Simulation summary

formula; system; functional; remark; smallest bond length d(Ir–Ir) [angstrom]; longest Ir-Ir bond distance [angstrom]; Ir–F bond length to the adsorbate [angstrom]
Ir(111) surface with a 1/4 ML (2×2) oxygen overlayer in fcc hollow sites; "surface Ir atom (bonded to 9 Ir, and to F of the adsorbate; 1.3 Å below the adsorbate-free surface's top heavy atom) beside reacted HF (split into F (on Ir) and H (on O)), adsorbate coverage of 0.98 per nm²"; r²SCAN+rVV10; other products may be lower; 2.66; 2.74; 2.00